Formula & Space group & System & Functional & Result & measured \\
\hline
AlB2-type ZrB2 & P6/mmm & - & LDA & formation energy -1.1 eV per atom & formation enthalpy = -322.59 kJ/mol, or -1.1145 eV/atom (298 K) \\
RuSe2 (ruthenium selenide) & Pnnm & fixed FeSe2 cell & HSEsol & calculated band gap 1.3 eV & unstrained RuSe2 (pyrite, Pa-3): optical gap = 1.0 eV (polycrystal) \\
ordered In0.25Al0.75N & P3m1 & P = 10 GPa & PBE+D3(BJ) & mean electron effective mass 0.34 electron masses & - \\
TiTa3Ru4 intermetallic & Cmmm & - & PET-OMat-S (machine-learned potential) & shear modulus (Hill average) 77.91 GPa; Young's modulus (Hill average) 210.7 GPa & - \\